Relaxed structures from a DFT study of these cases:
- C on Si's site with added F near the interface of nitrided SiO2 on the polar faces of 4H-SiC
- C on Si's site near the interface of nitrided SiO2 on the polar faces of 4H-SiC

They can include metastable forms and reference structures, such as a clean host or a free molecule. Learned potentials proposed many of the starting structures, and made any amorphous part.

A periodic cell (C84FH3N13O62Si121, charge -2, net moment 1 μB), relaxed in r2SCAN:
284
Lattice="11.0972 0 0 -0.4268 11.089 0 -0.4669 -0.38 26.8402" pbc="T T T"
C 7.983 0.711 0.53
C 2.02 2.067 0.71
C 3.283 7.296 0.688
C 0.205 7.958 0.678
C 10.126 2.95 0.788
C 6.335 6.528 0.752
N 4.999 1.387 0.906
C 1.212 5.068 0.852
N 8.37 8.794 0.873
N 5.401 9.573 0.853
N 2.445 10.258 0.927
N 10.539 10.979 0.883
N 7.089 3.62 0.955
N 4.189 4.295 0.961
N 9.246 5.836 0.991
Si 9.725 1.143 1.304
Si 6.675 1.913 1.341
Si 5.022 7.863 1.284
Si 1.991 8.559 1.328
Si 10.041 9.297 1.292
Si 7.099 10.014 1.25
Si 1.572 0.331 1.358
Si 3.754 2.598 1.359
Si 0.759 3.344 1.422
Si 8.771 4.148 1.426
Si 5.837 4.787 1.433
Si 2.94 5.524 1.425
Si 8.043 7.086 1.402
Si 4.135 10.766 1.356
Si -0.162 6.259 1.461
C 1.573 0.386 3.234
C 9.676 1.143 3.197
C 6.704 1.866 3.223
C 3.709 2.602 3.246
C 4.989 7.782 3.192
C 1.989 8.504 3.216
C 10.119 9.245 3.195
C 7.124 10.037 3.171
C 4.139 10.742 3.235
C 0.741 3.345 3.28
C 8.825 4.1 3.284
C 5.85 4.84 3.292
C 2.879 5.573 3.285
C -0.123 6.295 3.303
C 7.973 7.066 3.268
Si 8.831 10.495 3.841
Si 6.275 0.151 3.873
Si 3.284 0.879 3.884
Si 0.294 1.614 3.875
Si 8.398 2.365 3.88
Si 5.423 3.099 3.894
Si 2.449 3.839 3.911
Si 10.541 4.571 3.92
Si 7.55 5.338 3.923
Si 4.578 6.073 3.909
Si 1.586 6.794 3.906
Si 9.684 7.542 3.9
Si 6.695 8.308 3.863
Si 3.706 9.016 3.862
Si 0.716 9.745 3.865
C 0.292 1.618 5.749
C 0.72 9.74 5.745
C 8.831 10.487 5.735
C 6.279 0.15 5.764
C 3.288 0.884 5.764
C 8.399 2.366 5.758
C 5.431 3.105 5.773
C 2.444 3.845 5.785
C 10.541 4.577 5.79
C 7.549 5.334 5.796
C 4.574 6.075 5.791
C 1.581 6.797 5.788
C 9.679 7.534 5.772
C 6.69 8.294 5.766
C 3.708 9.015 5.761
Si 1.57 0.377 6.38
Si 9.677 1.127 6.377
Si 6.703 1.871 6.419
Si 3.729 2.611 6.401
Si 0.728 3.341 6.4
Si 8.825 4.091 6.409
Si 5.845 4.833 6.428
Si 2.869 5.573 6.425
Si -0.135 6.31 6.417
Si 7.973 7.059 6.426
Si 4.989 7.798 6.426
Si 2 8.523 6.412
Si 10.11 9.253 6.396
Si 7.129 10.011 6.416
Si 4.146 10.746 6.402
C 1.563 0.369 8.233
C 9.67 1.133 8.222
C 6.7 1.873 8.303
C 3.737 2.619 8.263
C 0.732 3.343 8.267
C 8.822 4.098 8.274
C 5.838 4.832 8.311
C 2.869 5.576 8.301
C -0.136 6.311 8.288
C 7.97 7.055 8.31
C 4.984 7.796 8.314
C 2 8.524 8.296
C 10.111 9.24 8.251
C 7.126 10.008 8.306
C 4.149 10.747 8.281
Si 2.036 2.078 8.83
Si 10.916 -0.118 8.921
Si 10.09 2.834 8.864
Si 7.125 3.6 8.944
Si 1.154 5.086 8.904
Si 9.257 5.815 8.938
Si 0.282 8.042 8.946
Si 2.43 10.261 8.889
Si 7.995 0.643 8.957
Si 4.993 1.384 8.951
Si 4.132 4.333 8.96
Si 6.261 6.559 8.956
Si 3.271 7.305 8.967
Si 8.418 8.788 8.964
Si 5.415 9.519 8.963
C 10.222 10.893 10.649
C 2.112 1.953 10.679
C 10.076 2.822 10.709
C 7.928 0.665 10.849
C 7.127 3.613 10.834
C 1.157 5.044 10.763
C 9.257 5.804 10.833
C 6.237 6.549 10.847
C 0.264 8.029 10.848
C 2.43 10.378 10.776
C 4.986 1.398 10.855
C 4.122 4.337 10.87
C 3.233 7.337 10.873
C 8.367 8.739 10.856
C 5.392 9.512 10.869
C 2.051 0.516 11.085
Si 0.737 3.218 11.182
Si 9.702 1.105 11.42
Si 8.868 4.061 11.438
Si 6.681 1.891 11.465
Si 3.692 2.595 11.522
Si 5.843 4.828 11.484
Si 2.818 5.566 11.495
Si -0.125 6.276 11.481
Si 7.959 7.038 11.454
Si 4.956 7.779 11.507
Si 1.923 8.611 11.512
Si 10.086 9.312 11.464
Si 7.111 10.015 11.47
Si 4.13 10.773 11.52
F 1.337 0.324 12.201
C 0.748 3.249 12.911
C 9.744 1.173 13.341
C 6.678 1.901 13.34
C 7.985 7.059 13.323
C 8.898 4.058 13.353
C 5.884 4.839 13.393
C 2.81 5.532 13.421
C -0.14 6.264 13.419
C 4.949 7.744 13.426
C 1.927 8.56 13.416
C 10.127 9.331 13.425
C 7.101 10.026 13.367
C 4.076 10.754 13.446
C 3.657 2.601 13.464
Si 8.433 2.353 13.921
Si 2.192 3.762 13.918
Si -0.365 4.39 13.875
Si 7.646 5.326 13.925
Si 8.829 10.565 13.95
Si 6.244 0.178 13.987
Si 5.414 3.134 14.014
Si 4.536 5.981 14.047
Si 9.676 7.6 13.966
Si 6.686 8.278 13.979
Si 3.65 9.003 13.969
Si 0.382 1.833 14.11
Si 1.539 6.749 14.077
Si 3.241 0.908 14.3
Si 0.697 9.838 14.289
C 1.512 0.497 14.507
C 0.706 3.466 15.224
H 6.694 8.26 15.463
O 8.465 2.204 15.575
O 7.896 5.416 15.556
O 3.469 8.858 15.6
O 8.633 10.72 15.608
N 6.414 0.427 15.738
O 4.544 5.695 15.7
N 9.498 7.707 15.701
O 3.835 1.031 15.844
N 5.494 3.159 15.783
N 1.612 6.68 15.884
N 0.728 9.242 15.973
Si 8.036 0.758 16.199
H 0.695 3.517 16.311
Si 2.136 8.303 16.345
Si 5.256 1.534 16.38
Si 8.957 6.258 16.436
Si 5.016 4.518 16.73
O 10.295 5.358 16.757
Si -0.634 8.647 16.789
Si 0.582 6.138 17.186
O 8.031 0.881 17.791
O 3.905 3.92 17.811
O 6.078 5.193 17.771
O 8.22 6.731 17.774
O -0.009 7.536 17.819
O 2.651 8.213 17.867
O 9.723 9.568 17.916
O 5.152 1.63 18.015
Si 6.867 6.357 18.542
O 1.148 5.543 18.63
Si 4.057 2.598 18.746
O 5.975 7.703 18.694
O 0.307 0.585 18.805
O 2.621 1.871 18.902
Si 10.016 10.429 19.235
Si 7.663 0.403 19.273
O 2.067 10.312 19.302
O 6.065 10.357 19.328
Si 2.5 8.758 19.356
Si 1.773 0.658 19.495
Si 5.56 8.858 19.742
O 9.037 -0.21 19.84
O 7.413 5.831 19.97
Si 0.679 6.323 20.01
O 3.974 8.781 20.026
O 7.409 1.74 20.15
O 10.135 6.205 20.141
O 1.465 7.764 20.13
O 4.574 2.885 20.252
O -0.37 9.775 20.584
Si 8.792 5.528 20.76
O 8.913 3.9 20.878
O 1.491 0.811 21.109
O 6.266 8.462 21.14
Si 7.909 2.713 21.349
O 1.171 5.596 21.394
Si 5.109 2.637 21.745
Si 0.239 10.673 21.807
O 6.539 3.384 21.923
O 5.409 1.083 22.134
O 8.569 6.141 22.234
O 7.629 10.424 22.187
O 8.647 1.847 22.509
Si 6.622 9.213 22.504
O 10.563 0.1 22.745
O 3.984 3.126 22.783
O 1.27 9.909 22.802
Si 9.004 0.346 23.002
Si 1.277 5.773 22.987
O 5.312 9.819 23.225
O 2.328 6.922 23.429
Si 5.282 0.246 23.514
Si 7.721 6.611 23.5
O 7.323 8.164 23.471
O 1.821 4.379 23.579
O 6.388 5.704 23.664
O -0.112 6.133 23.724
O 3.729 0.227 23.884
Si 3.178 3.671 24.058
Si 2.039 10.364 24.159
O 8.665 0.03 24.574
O 6.165 0.869 24.743
O 4.576 7.324 24.658
O 4.193 4.691 24.796
Si 5.288 5.874 24.825
O 8.626 6.535 24.817
Si 2.978 7.522 24.774
O 2.565 9.058 24.926
O 1.503 0.138 25.118
O 2.647 2.534 25.077
Si 10.121 6.057 25.091
O -0.056 2.165 25.198
O 8.268 2.38 25.336
O 9.982 4.473 25.446
Si 7.615 0.871 25.503
Si 1.417 1.656 25.684
Si 9.733 2.918 25.817
O 2.53 6.701 26.107
O -0.288 7.155 26.104
O 6.124 5.896 26.197
H 0.795 4.694 26.602

A periodic cell (C84FH3N13O62Si121, charge -1), relaxed in r2SCAN:
284
Lattice="11.0972 0 0 -0.4268 11.089 0 -0.4669 -0.38 26.8402" pbc="T T T"
C 7.981 0.712 0.529
C 2.018 2.07 0.711
C 3.279 7.297 0.684
C 0.201 7.96 0.676
C 10.122 2.952 0.789
C 6.333 6.529 0.752
N 4.998 1.389 0.909
C 1.209 5.07 0.853
N 8.366 8.795 0.875
N 5.398 9.575 0.853
N 2.443 10.26 0.929
N 10.535 10.981 0.885
N 7.086 3.621 0.96
N 4.186 4.297 0.963
N 9.242 5.836 0.997
Si 7.096 10.017 1.245
Si 9.72 1.146 1.299
Si 6.673 1.914 1.338
Si 5.019 7.864 1.276
Si 1.988 8.561 1.321
Si 10.037 9.299 1.286
Si 4.132 10.768 1.35
Si 1.569 0.334 1.352
Si 3.751 2.601 1.354
Si 0.756 3.345 1.418
Si 8.768 4.148 1.424
Si 5.834 4.789 1.431
Si 2.938 5.526 1.421
Si 8.04 7.087 1.401
Si -0.166 6.262 1.457
C 1.569 0.388 3.234
C 9.672 1.145 3.198
C 6.702 1.868 3.228
C 3.707 2.604 3.245
C 4.986 7.783 3.191
C 1.986 8.505 3.214
C 10.114 9.248 3.195
C 7.12 10.039 3.172
C 4.137 10.743 3.233
C 0.738 3.348 3.28
C 8.821 4.101 3.289
C 5.847 4.841 3.295
C 2.876 5.574 3.285
C -0.128 6.298 3.304
C 7.971 7.068 3.272
Si 8.827 10.497 3.836
Si 6.271 0.152 3.868
Si 3.283 0.881 3.873
Si 0.289 1.618 3.866
Si 8.396 2.366 3.88
Si 5.42 3.101 3.893
Si 2.446 3.841 3.905
Si 10.537 4.574 3.914
Si 7.547 5.341 3.921
Si 4.574 6.074 3.905
Si 1.583 6.794 3.899
Si 9.681 7.547 3.898
Si 6.69 8.309 3.858
Si 3.703 9.017 3.854
Si 0.712 9.745 3.854
C 0.286 1.621 5.746
C 0.715 9.74 5.74
C 8.825 10.49 5.74
C 6.272 0.151 5.766
C 3.288 0.886 5.756
C 8.399 2.365 5.77
C 5.427 3.106 5.779
C 2.44 3.846 5.785
C 10.536 4.582 5.788
C 7.545 5.337 5.801
C 4.57 6.076 5.792
C 1.577 6.796 5.784
C 9.677 7.542 5.78
C 6.685 8.295 5.766
C 3.703 9.016 5.758
Si 1.573 0.381 6.343
Si 9.677 1.125 6.375
Si 6.698 1.871 6.418
Si 3.724 2.611 6.397
Si 0.723 3.348 6.389
Si 8.822 4.096 6.406
Si 5.84 4.836 6.428
Si 2.865 5.574 6.419
Si -0.137 6.312 6.41
Si 7.968 7.063 6.422
Si 4.983 7.799 6.421
Si 1.996 8.519 6.4
Si 10.107 9.263 6.391
Si 7.118 10.011 6.408
Si 4.138 10.745 6.394
C 1.576 0.375 8.191
C 9.677 1.121 8.245
C 6.696 1.873 8.31
C 3.729 2.615 8.269
C 0.724 3.349 8.258
C 8.817 4.1 8.276
C 5.832 4.835 8.317
C 2.865 5.575 8.299
C -0.141 6.317 8.286
C 7.969 7.062 8.314
C 4.978 7.798 8.312
C 1.993 8.518 8.285
C 10.107 9.264 8.274
C 7.114 10.01 8.305
C 4.137 10.746 8.282
Si 2.022 2.084 8.819
Si -0.118 -0.095 8.858
Si 7.987 0.643 8.942
Si 10.089 2.849 8.864
Si 7.12 3.605 8.944
Si 1.151 5.092 8.9
Si 9.256 5.819 8.937
Si 0.284 8.037 8.945
Si 8.407 8.794 8.948
Si 2.421 10.25 8.875
Si 4.983 1.378 8.951
Si 4.123 4.33 8.961
Si 6.257 6.565 8.955
Si 3.269 7.302 8.963
Si 5.399 9.52 8.962
C 0.063 -0.044 10.728
C 1.992 1.898 10.657
C 10.079 2.852 10.711
C 2.291 10.363 10.749
C 8.031 0.647 10.84
C 7.126 3.611 10.833
C 1.153 5.062 10.763
C 9.257 5.818 10.832
C 6.253 6.57 10.848
C 8.431 8.83 10.848
C 4.991 1.383 10.856
C 4.095 4.306 10.874
C 3.24 7.328 10.873
C 0.27 8.019 10.851
C 5.358 9.532 10.873
C 1.59 0.385 11.024
Si 0.73 3.254 11.19
Si 8.857 4.078 11.444
Si 9.796 1.158 11.453
Si 6.712 1.883 11.464
Si 3.644 2.538 11.522
Si 5.835 4.825 11.486
Si 2.817 5.562 11.501
Si -0.129 6.276 11.491
Si 7.988 7.078 11.451
Si 4.957 7.785 11.513
Si 1.928 8.584 11.517
Si 10.183 9.334 11.499
Si 7.104 10.033 11.48
Si 4.046 10.786 11.52
F 1.605 0.404 12.402
C 0.747 3.255 12.921
C 9.767 1.183 13.348
C 6.686 1.898 13.332
C 7.994 7.08 13.315
C 8.898 4.068 13.354
C 5.881 4.843 13.387
C 2.81 5.536 13.422
C -0.139 6.272 13.422
C 4.951 7.75 13.429
C 1.926 8.563 13.424
C 10.148 9.352 13.431
C 7.1 10.036 13.366
C 3.644 2.589 13.471
C 4.051 10.759 13.455
Si 8.435 2.362 13.923
Si 2.194 3.77 13.925
Si -0.364 4.402 13.885
Si 7.644 5.339 13.92
Si 6.234 0.183 13.989
Si 5.411 3.134 14.01
Si 9.684 7.609 13.975
Si 6.687 8.286 13.983
Si 3.648 9.002 13.981
Si 8.83 10.573 13.954
Si 4.536 5.985 14.052
Si 1.541 6.75 14.091
Si 0.389 1.853 14.165
Si 0.708 9.851 14.341
Si 3.224 0.912 14.356
C 1.486 0.514 14.643
C 0.707 3.491 15.237
O 7.889 5.44 15.546
H 6.702 8.272 15.464
O 8.476 2.201 15.57
O 3.472 8.845 15.609
O 8.639 10.725 15.604
N 6.42 0.433 15.733
O 4.545 5.695 15.697
N 9.498 7.723 15.701
N 5.503 3.164 15.774
O 3.851 1.035 15.874
N 1.612 6.664 15.89
N 0.742 9.22 15.992
Si 8.041 0.759 16.205
H 0.7 3.544 16.324
Si 5.275 1.545 16.395
Si 8.949 6.274 16.439
Si 2.148 8.278 16.366
Si 5.021 4.521 16.733
O 10.283 5.364 16.746
Si -0.63 8.646 16.807
Si 0.575 6.127 17.196
O 8.032 0.883 17.791
O 3.908 3.916 17.804
O 6.084 5.198 17.764
O 8.209 6.753 17.768
O -0.014 7.526 17.825
O 2.666 8.175 17.881
O 9.73 9.576 17.918
O 5.181 1.649 18.023
Si 6.862 6.365 18.547
O 1.14 5.53 18.633
O 5.962 7.704 18.697
O 0.305 0.594 18.813
Si 4.064 2.6 18.752
O 2.638 1.854 18.888
Si 10.018 10.436 19.244
Si 7.66 0.405 19.278
O 2.052 10.294 19.267
O 6.061 10.36 19.322
Si 2.5 8.747 19.363
Si 1.781 0.648 19.488
Si 5.556 8.863 19.748
O 9.033 -0.212 19.838
O 7.416 5.833 19.966
Si 0.678 6.312 20.02
O 3.97 8.791 20.037
O 10.135 6.201 20.143
O 1.463 7.754 20.133
O 7.408 1.743 20.151
O 4.568 2.895 20.257
O -0.369 9.777 20.587
Si 8.791 5.527 20.764
O 8.911 3.9 20.878
O 1.519 0.795 21.104
O 6.273 8.467 21.138
Si 7.906 2.716 21.352
O 1.173 5.585 21.399
Si 5.106 2.643 21.75
Si 0.247 10.674 21.809
O 6.537 3.389 21.923
O 5.404 1.087 22.134
O 8.566 6.143 22.235
O 7.638 10.425 22.188
O 8.642 1.852 22.513
Si 6.627 9.217 22.505
O 10.571 0.119 22.738
O 3.982 3.133 22.789
O 1.266 9.904 22.81
Si 9.01 0.351 23.001
Si 1.279 5.771 22.992
O 5.315 9.823 23.221
O 2.332 6.92 23.429
Si 5.28 0.247 23.512
Si 7.718 6.614 23.5
O 7.322 8.167 23.474
O 1.817 4.38 23.593
O 6.385 5.707 23.666
O -0.112 6.137 23.724
O 3.728 0.223 23.888
Si 3.178 3.673 24.065
Si 2.037 10.361 24.164
O 8.672 0.037 24.575
O 6.163 0.87 24.743
O 4.576 7.325 24.676
O 4.192 4.691 24.807
Si 5.288 5.874 24.829
O 8.623 6.535 24.819
Si 2.977 7.521 24.776
O 2.562 9.055 24.935
O 1.502 0.137 25.125
O 2.65 2.533 25.085
Si 10.118 6.06 25.087
O -0.058 2.167 25.201
O 8.263 2.386 25.34
Si 7.614 0.874 25.496
O 9.982 4.477 25.453
Si 1.416 1.657 25.681
Si 9.73 2.921 25.813
O 2.522 6.698 26.108
O -0.292 7.157 26.105
O 6.129 5.891 26.201
H 0.79 4.698 26.604

A periodic cell (C84FH3N13O62Si121, net moment 1 μB), relaxed in r2SCAN:
284
Lattice="11.0972 0 0 -0.4268 11.089 0 -0.4669 -0.38 26.8402" pbc="T T T"
C 7.981 0.708 0.53
C 2.018 2.065 0.71
C 3.281 7.293 0.684
C 0.203 7.955 0.676
C 10.123 2.947 0.788
C 6.335 6.524 0.751
N 4.999 1.384 0.91
C 1.21 5.065 0.854
N 8.367 8.791 0.876
N 5.4 9.571 0.854
N 2.444 10.255 0.93
N 10.536 10.976 0.886
N 7.087 3.616 0.961
N 4.187 4.292 0.964
N 9.243 5.831 0.998
Si 7.097 10.012 1.241
Si 1.57 0.329 1.349
Si 9.722 1.141 1.296
Si 6.675 1.909 1.336
Si 5.021 7.859 1.272
Si 1.989 8.556 1.319
Si 10.038 9.294 1.282
Si 4.134 10.763 1.347
Si 3.752 2.596 1.351
Si 0.757 3.34 1.415
Si 8.769 4.143 1.421
Si 5.835 4.784 1.428
Si 2.939 5.521 1.417
Si 8.042 7.083 1.398
Si -0.164 6.256 1.455
C 1.571 0.383 3.235
C 9.674 1.14 3.199
C 6.703 1.863 3.229
C 3.708 2.599 3.246
C 4.987 7.779 3.19
C 1.987 8.5 3.215
C 10.116 9.243 3.196
C 7.122 10.034 3.173
C 4.138 10.738 3.233
C 0.739 3.343 3.28
C 8.822 4.096 3.289
C 5.849 4.836 3.296
C 2.877 5.569 3.285
C -0.126 6.293 3.305
C 7.973 7.063 3.273
Si 3.704 9.012 3.849
Si 8.829 10.492 3.832
Si 6.272 0.147 3.864
Si 3.284 0.876 3.869
Si 0.29 1.613 3.862
Si 8.398 2.361 3.877
Si 5.421 3.096 3.889
Si 2.448 3.836 3.901
Si 10.538 4.568 3.91
Si 7.549 5.335 3.917
Si 4.576 6.069 3.9
Si 1.584 6.79 3.895
Si 9.683 7.542 3.895
Si 6.692 8.304 3.853
Si 0.714 9.74 3.851
C 0.288 1.616 5.748
C 0.717 9.735 5.742
C 8.827 10.485 5.74
C 6.273 0.146 5.767
C 3.289 0.881 5.758
C 8.402 2.36 5.771
C 5.428 3.101 5.779
C 2.442 3.841 5.786
C 10.538 4.576 5.79
C 7.548 5.332 5.801
C 4.571 6.071 5.792
C 1.579 6.791 5.785
C 9.68 7.537 5.782
C 6.686 8.29 5.766
C 3.704 9.011 5.758
Si 1.574 0.376 6.338
Si 9.68 1.119 6.37
Si 6.7 1.866 6.41
Si 3.725 2.606 6.391
Si 0.725 3.342 6.385
Si 8.824 4.091 6.4
Si 5.842 4.831 6.421
Si 2.867 5.569 6.413
Si -0.135 6.307 6.404
Si 7.97 7.058 6.415
Si 4.985 7.793 6.413
Si 1.998 8.514 6.394
Si 10.109 9.259 6.386
Si 7.12 10.006 6.4
Si 4.14 10.739 6.387
C 1.578 0.37 8.194
C 9.681 1.115 8.248
C 6.7 1.868 8.308
C 3.729 2.61 8.271
C 0.727 3.342 8.263
C 8.82 4.095 8.276
C 5.835 4.83 8.316
C 2.865 5.57 8.3
C -0.138 6.31 8.287
C 7.971 7.057 8.313
C 4.98 7.792 8.311
C 1.995 8.514 8.288
C 10.11 9.261 8.277
C 7.117 10.005 8.303
C 4.138 10.74 8.283
Si 2.024 2.076 8.817
Si -0.114 -0.099 8.855
Si 7.989 0.637 8.934
Si 4.988 1.374 8.938
Si 10.091 2.844 8.858
Si 7.122 3.601 8.936
Si 1.153 5.085 8.896
Si 9.258 5.814 8.93
Si 6.259 6.56 8.947
Si 0.286 8.03 8.936
Si 8.408 8.789 8.939
Si 2.421 10.246 8.87
Si 4.126 4.327 8.951
Si 3.272 7.296 8.955
Si 5.403 9.513 8.951
C 0.069 -0.048 10.739
C 1.994 1.888 10.667
C 10.082 2.848 10.713
C 8.034 0.642 10.838
C 4.998 1.379 10.848
C 7.128 3.608 10.831
C 1.155 5.052 10.768
C 9.259 5.814 10.831
C 6.255 6.565 10.847
C 0.272 8.011 10.85
C 8.432 8.825 10.844
C 2.291 10.361 10.757
C 4.099 4.304 10.871
C 3.243 7.321 10.873
C 5.362 9.524 10.868
C 1.592 0.381 11.037
Si 0.732 3.247 11.183
Si 9.793 1.154 11.44
Si 8.857 4.075 11.437
Si 7.989 7.073 11.444
Si 6.716 1.881 11.454
Si 3.655 2.538 11.498
Si 5.84 4.822 11.481
Si 2.819 5.556 11.497
Si -0.128 6.268 11.484
Si 4.96 7.779 11.507
Si 1.931 8.573 11.5
Si 10.181 9.324 11.482
Si 7.107 10.027 11.47
Si 4.058 10.78 11.494
F 1.612 0.396 12.438
C 0.756 3.249 12.924
C 9.763 1.179 13.347
C 6.688 1.895 13.325
C 7.993 7.077 13.311
C 3.652 2.589 13.45
C 8.9 4.064 13.353
C 5.885 4.841 13.388
C 2.811 5.529 13.429
C -0.136 6.267 13.426
C 4.951 7.746 13.43
C 1.932 8.553 13.413
C 10.144 9.346 13.421
C 7.102 10.03 13.361
C 4.067 10.75 13.43
Si 8.425 2.364 13.923
Si 2.201 3.765 13.927
Si -0.372 4.407 13.887
Si 7.648 5.339 13.921
Si 6.247 0.18 13.98
Si 5.423 3.136 14.01
Si 9.677 7.599 13.973
Si 6.688 8.281 13.984
Si 3.656 8.997 13.977
Si 8.82 10.568 13.955
Si 0.335 1.885 14.139
Si 4.54 5.98 14.058
Si 1.545 6.744 14.097
Si 3.312 0.917 14.284
Si 0.697 9.764 14.3
C 1.512 0.49 14.537
C 0.688 3.465 15.245
O 7.907 5.443 15.543
H 6.705 8.269 15.465
O 8.463 2.197 15.568
O 3.462 8.883 15.603
O 8.63 10.733 15.601
N 6.396 0.43 15.725
O 4.543 5.69 15.699
N 9.504 7.738 15.695
O 3.807 1.022 15.844
N 5.478 3.151 15.772
N 1.607 6.706 15.89
N 0.736 9.282 15.988
Si 8.018 0.759 16.21
H 0.662 3.512 16.331
Si 5.24 1.532 16.392
Si 8.956 6.286 16.442
Si 2.147 8.315 16.373
Si 5.021 4.519 16.741
O 10.301 5.387 16.738
Si 10.453 8.677 16.805
Si 0.578 6.162 17.209
O 8.004 0.882 17.791
O 3.91 3.919 17.809
O 6.1 5.195 17.751
O 8.21 6.767 17.763
O -0.01 7.567 17.815
O 2.655 8.222 17.883
O 9.716 9.605 17.908
O 5.135 1.627 18.012
Si 6.867 6.365 18.549
O 1.146 5.561 18.633
O 5.96 7.699 18.696
O 0.317 0.595 18.797
Si 4.053 2.604 18.765
O 2.617 1.876 18.895
Si 10.018 10.452 19.247
Si 7.651 0.41 19.29
O 2.07 10.319 19.295
O 6.065 10.354 19.327
Si 2.501 8.766 19.383
Si 1.776 0.664 19.509
O 9.038 -0.185 19.837
Si 5.562 8.856 19.756
O 7.427 5.826 19.958
Si 0.684 6.319 20.038
O 3.975 8.785 20.041
O 7.398 1.754 20.147
O 10.141 6.202 20.14
O 1.46 7.767 20.134
O 4.576 2.891 20.257
O -0.367 9.788 20.581
Si 8.797 5.527 20.77
O 8.915 3.9 20.882
O 1.495 0.815 21.115
O 6.28 8.456 21.141
Si 7.905 2.719 21.357
O 1.184 5.587 21.405
Si 5.109 2.646 21.759
Si 0.24 10.678 21.818
O 6.537 3.396 21.925
O 5.409 1.091 22.137
O 8.565 6.152 22.233
O 7.637 10.419 22.18
O 8.638 1.845 22.51
Si 6.627 9.213 22.509
O 10.563 0.11 22.746
O 3.977 3.135 22.785
O 1.269 9.905 22.804
Si 9.002 0.345 23.003
Si 1.283 5.769 23.002
O 5.311 9.822 23.214
O 2.338 6.918 23.431
Si 5.279 0.246 23.513
Si 7.718 6.614 23.505
O 7.32 8.167 23.482
O 1.816 4.377 23.6
O 6.387 5.704 23.665
O -0.111 6.137 23.723
O 3.725 0.224 23.881
Si 3.178 3.67 24.07
Si 2.039 10.359 24.162
O 8.662 0.028 24.574
O 6.158 0.867 24.746
O 4.581 7.323 24.683
O 4.195 4.687 24.809
Si 5.291 5.87 24.83
O 8.624 6.531 24.82
Si 2.982 7.521 24.778
O 2.566 9.055 24.933
O 1.502 0.132 25.124
O 2.653 2.528 25.087
Si 10.12 6.056 25.088
O -0.057 2.162 25.2
O 8.264 2.38 25.339
Si 7.611 0.871 25.496
O 9.985 4.473 25.453
Si 1.416 1.653 25.679
Si 9.731 2.917 25.811
O 2.521 6.697 26.108
O -0.289 7.152 26.107
O 6.134 5.883 26.202
H 0.791 4.693 26.604
